Simulation summary

Sc2Rh2Ga3Al (Cm) | r²SCAN | mean Bader charge (Sc) 1.60 e | mean Bader charge (Rh) -1.91 e | mean Bader charge (Ga) -0.24 e | mean Bader charge (Al) 1.34 e
CoLa$_{2}$O$_{6}$Pd (P2$_{1}$/c) | r2SCAN+U | mean Bader charge (La) 2.17 e | mean Bader charge (Co) 1.44 e | mean Bader charge (Pd) 1.40 e | mean Bader charge (O) -1.20 e
Fe$_{2}$HgI$_{8}$K (P$\bar{1}$) | r2SCAN+U+rVV10 | mean Bader charge (K) 0.89 e | mean Bader charge (Hg) 0.50 e | mean Bader charge (Fe) 1.06 e | mean Bader charge (I) -0.44 e
CuMo$_{3}$Ti$_{4}$ (Pmmm) | r²SCAN | mean Bader charge (Ti) 1.12 e | mean Bader charge (Mo) -1.12 e | mean Bader charge (Cu) -1.13 e
PS$_{3}$Se$_{4}$Y$_{8}$ (R$\bar{3}$m) | r²SCAN | mean Bader charge (Y) 1.72 e | mean Bader charge (P) -2.23 e | mean Bader charge (Se) -1.54 e | mean Bader charge (S) -1.79 e
Fr2NbSCl5 (I4mm) | r2SCAN+rVV10 | mean Bader charge (Fr) 0.89 e | mean Bader charge (Nb) 2.29 e | mean Bader charge (S) -0.75 e | mean Bader charge (Cl) -0.66 e
NbPt2Cu (P4/mmm) | r²SCAN | mean Bader charge (Nb) 1.29 e | mean Bader charge (Pt) -0.80 e | mean Bader charge (Cu) 0.31 e
Ti2FeIr9 (P4/mmm) | r²SCAN | mean Bader charge (Ti) 1.64 e | mean Bader charge (Fe) 0.91 e | mean Bader charge (Ir) -0.47 e